Simulation summary

MACE-MPA-0 (machine-learned potential) gives Au7Ag2 in #162 a lowest zone-center optical phonon frequency (negative if imaginary) of 42.58 cm-1. DFT-PBEsol predicts that MgHg3Se3Te in P3m1 has a lowest zone-center optical phonon frequency (negative if imaginary) of 18.80 cm-1. DFT-PBEsol gives BiY2FeO6 in #146 (remark: not the ground state) a lowest zone-center optical phonon frequency (negative if imaginary) of 110.0 cm-1. MACE-MPA-0 (machine-learned potential) gives TiMoVO6 in #163 a lowest zone-center optical phonon frequency (negative if imaginary) of 71.79 cm-1. MACE-MPA-0 (machine-learned potential) gives PdCoSn in #129 a lowest zone-center optical phonon frequency (negative if imaginary) of 18.67 cm-1. GFN1-xTB (tight binding) gives ZrGeSi4N8 in I-4 a lowest zone-center optical phonon frequency (negative if imaginary) of 82.49 cm-1. DFT-PBEsol gives Au12In3Sn in #123 a lowest zone-center optical phonon frequency (negative if imaginary) of 15.95 cm-1. MACE-MPA-0 (machine-learned potential) predicts that FeS2 in #58 (on the lattice of FeSe2) has a lowest zone-center optical phonon frequency (negative if imaginary) of 132.4 cm-1. PET-OMat-S (machine-learned potential) predicts that Sr2Rh2Pt in #71 has a lowest zone-center optical phonon frequency (negative if imaginary) of 79.17 cm-1. PET-OMat-S (machine-learned potential) predicts that CaZn5Se6 in #12 has a lowest zone-center optical phonon frequency (negative if imaginary) of -35.47 cm-1. DFT-PBEsol predicts that YAgO2 in #194 has a lowest zone-center optical phonon frequency (negative if imaginary) of 30.16 cm-1, an average high-frequency dielectric constant of 5.112, a long-wavelength index of refraction (isotropic average) of 2.261 and a double refraction (n_e − n_o) of -0.085. DFT-PBEsol predicts that wurtzite CdO (-2% uniaxial strain along [11-20]) has a lowest zone-center optical phonon frequency (negative if imaginary) of 50.70 cm-1. PET-MAD-S 1.6+D3(BJ) (machine-learned potential) gives BaAsBS4 in C2/m a lowest zone-center optical phonon frequency (negative if imaginary) of 29.92 cm-1. SevenNet-l3i5 (machine-learned potential) predicts that Ag4AlGa3Te8 in C2 has a lowest zone-center optical phonon frequency (negative if imaginary) of 25.55 cm-1. MACE-MPA-0 (machine-learned potential) predicts that MnFeNi4Ga2 in P4/mmm has a lowest zone-center optical phonon frequency (negative if imaginary) of 138.2 cm-1. MACE-MPA-0 (machine-learned potential) gives Pb3Si2C3 in #42 (remark: doubtful: it relaxed to a cell whose proportions differ from the given one's by over 8%) a lowest zone-center optical phonon frequency (negative if imaginary) of -120.5 cm-1. DFT (LDA) predicts that Sb3S4 in #166 has a lowest zone-center optical phonon frequency (negative if imaginary) of 48.57 cm-1. SevenNet-l3i5 (machine-learned potential) gives Ca2Ni3 in P-3m1 a lowest zone-center optical phonon frequency (negative if imaginary) of 75.47 cm-1. MACE-MPA-0 (machine-learned potential) predicts that Sr2Co3O5 in Immm has a lowest zone-center optical phonon frequency (negative if imaginary) of 69.41 cm-1. PET-OMAD-S (machine-learned potential) gives V3Re4 in #148 a lowest zone-center optical phonon frequency (negative if imaginary) of 118.9 cm-1. DFT-HSE06 gives La2Ti2HfZrPt4 in #21 a lowest zone-center optical phonon frequency (negative if imaginary) of 66.80 cm-1. PET-OMat-S (machine-learned potential) gives TaPt2Al2Ge in #139 a lowest zone-center optical phonon frequency (negative if imaginary) of -41.43 cm-1. MACE-MPA-0 (machine-learned potential) gives CaIn3 in #221 a lowest zone-center optical phonon frequency (negative if imaginary) of 65.33 cm-1. PET-MAD-S 1.6+D3(BJ) (machine-learned potential) gives KNaLiAg3P2 in #160 a lowest zone-center optical phonon frequency (negative if imaginary) of 35.22 cm-1.